When a W atom (in Cl4W; bonded to 4 Cl, and to 3 Pt of the surface) of the adsorbed product of the step WCl5 → WCl4* + Cl* on adsorbate-free Pt(111) (adsorbed at a surface density of 0.94 × 10¹⁴ per cm²) is calculated with RPBE ΔSCF on r2SCAN+rVV10 geometries (remark: its lab check passed, but had no case like this; the program warned about the relaxation's electronic state; its calibration, in a metal, may not carry over; the product may have lower forms; less sure for a transition metal in a compound), the BE(W 4f7/2) relative to the Fermi edge with single-line experimental calibration is 32.93 eV.

We ran r2SCAN + transition-state theory on H_i in a-In-Ga-Zn-O (In:Ga:Zn = 3:1:1) (simulation cell of 168 atoms, sample ID 7) (remark: a learned potential made the glass; the activation energy is too high, to judge by measurements) and found that its log₁₀(D₀ / cm² s⁻¹) for charge state +1, 100–400 °C is -1.1.

When a Si dangling bond (Si₂Ge back-bonds) near the interface of HfO2/SiO2 with Si0.75Ge0.25(001) strained to the Si lattice (0.4 Å into the Si0.75Ge0.25 from interface 1, the upper (001) face of Si0.75Ge0.25 against SiO2, total charge -1, reaction: Si-H + H in a bond of the channel → bare Si + H2) is calculated with HSE06 (remark: one path at one site in one model; the bonds that change differ from those named; this method missed its lab check), the energy of the initial state relative to the neutral dangling bond alone, H2 in the gas and an electron at the conduction edge of Si0.75Ge0.25 is -0.36 eV, the energy of the transition state relative to the neutral dangling bond alone, H2 in the gas and an electron at the conduction edge of Si0.75Ge0.25 is 0.72 eV and the energy of the final state relative to the neutral dangling bond alone, H2 in the gas and an electron at the conduction edge of Si0.75Ge0.25 is -0.61 eV.

We ran r2SCAN molecular dynamics on the recoil ejection of H from the surface of β-phase Si3N4(0001) with Si–H at 6.0 per nm² and NH at 6.0 per nm² (outward normal impulse on the hydrogen atom, bound to 1 surface nitrogen atom and recessed 0.37 Å from the highest atom, recoil energy 5.23 eV, one trajectory in a 1.50 nm² cell at 0 K) and found that its maximum restoring force on the H atom is 5.35 eV/Å, its height of the H atom above its initial position when the force peaks is 0.44 Å, its emission angle with respect to the normal at the moment the hydrogen escapes the surface is 37 degrees, its in-plane kinetic energy of H on leaving the surface is 0.11 eV, its slab kinetic energy at the moment of H escape is 0.09 eV and its maximum slab-atom displacement d_max as the H clears the surface is 0.12 Å.

When an O atom (bonded to 3 In and 1 Zn; 3.81 Å from the defect) at an O vacancy holding one H (charge -1; as H on metal; the missing O was bonded to 1 In, 1 Ga and 1 Zn; nearest metals Zn at 1.7 Å, In at 1.9 Å, Ga at 2.3 Å, Ga at 2.6 Å and Ga at 3.1 Å) in InGaZnO4 in the amorphous phase is calculated with HSE06 on r2SCAN geometries (remark: such values missed their lab check; a learned potential made the glass; it may ionize in a larger cell; metals trap two of the electrons, and in HSE06 such forms are almost never as stable as charge +1), the ¹⁷O QCC (C_Q) is -3.21 MHz.

When C trapped at a vacancy of Zr in ZrB2 in P6/mmm is calculated with PBEsol on rescaled r2SCAN geometries (remark: not checked against measurements), the log10 of the vacancy concentration per host atom required to trap 50% of the C at 100 °C is -26.0, the log10 of the vacancy concentration per host atom required to trap 50% of the C at 400 °C is -15.1 and the log10 of the vacancy concentration per host atom required to trap 50% of the C at 800 °C is -10.1.

We ran r2SCAN on HSE06 geometries on the Pt_Ti defect in rutile titanium dioxide (charge -1, spin 1/2, about D2h symmetry, nucleus: Pt with 6 O at 2.02 to 2.08 Å, part of the defect and with the most spin) and found that its net spin within the atom's Voronoi cell is 0.375 electrons.

When a single W adatom on W(110) with Ir in a quarter of its top layer is calculated with transition-state theory on r2SCAN+rVV10 (remark: not checked against measurements; the added element's arrangement is assumed), the hopping rate per path in the easiest direction at 25 °C is 4e-15 s⁻¹, the hopping rate per path in the easiest direction at 100 °C is 9.9e-10 s⁻¹, the hopping rate per path in the easiest direction at 250 °C is 0.0014 s⁻¹ and the hopping rate per path in the easiest direction at 400 °C is 3.5 s⁻¹.

When an In atom (with a share of the trapped electrons; neighbours O at 2.08, 2.13, 2.16 and 2.19 Å; nearest metal In at 2.90 Å; 4.51 Å from the defect) at interstitial H (charge -1; as a hydroxyl; nearest metals Ga at 2.4 Å, In at 2.5 Å, In at 2.8 Å, In at 3.0 Å and In at 3.6 Å) in amorphous In-Ga-Zn-O (In:Ga:Zn = 3:2:1) is calculated with HSE06 ΔSCF on r2SCAN geometries (remark: not checked against measurements; a learned potential made the glass; it may ionize in a larger cell; metals trap two of the electrons, and in HSE06 such forms are almost never as stable as charge +1; without the cell's charged background, about 0.2 eV higher per unit of positive charge), the In 3d binding energy relative to the average for indium in the defect-free film is -0.34 eV.

We ran r2SCAN ΔSCF on HSE06 geometries on an O atom (bonded to 2 Al at 1.71 to 1.77 Å with an angle of 111°; 4.7 Å from the defect's centre; 3.1 Å into the amorphous Al2O3 from the interface at the Si face (0001) of 4H-SiC) at interstitial H (charge -1; 2.9 Å into the amorphous Al2O3 from the interface at the Si face (0001) of 4H-SiC) in a stack of Al2O3 on 4H-SiC(0001) (remark: atoms' shifts narrowly missed their lab check; one small model of the interface; includes a wider rearrangement of the stack) and found that its O 1s core-level shift with respect to the mean binding energy in the interior of a-Al2O3 without the defect is -2.08 eV.

When a shorted metal-ferroelectric-metal structure of Pca2_1 Hf0.5Zr0.5O2(001) with W(110) as top and bottom electrodes (8 cation planes, ordered alloy film, bcc W strained in-plane to the film, monodomain with abrupt interfaces, P from cubic fluorite, up-polarized (bottom to top), one interstitial H between planes 3 and 4 of cations from the bottom, density one per 79 Å², neutral cell, planes numbered from the interface P points away from) is calculated with r2SCAN+rVV10 (remark: not checked against measurements), the layer-projected DOS at the Fermi energy, cation layer 7 is 0.0081 per eV per cation and the layer-projected DOS at the Fermi energy, cation layer 8 is 0.22 per eV per cation.

We ran RPBE//rev-vdW-DF2 on the reaction AlCpCl* → Al(Cp)* + Cl* on Al-terminated Ni2Al3(10-11) (remark: this method puts whole depositions too far uphill) and found that its ΔE_rxn (species adsorbed separately) is -0.77 eV.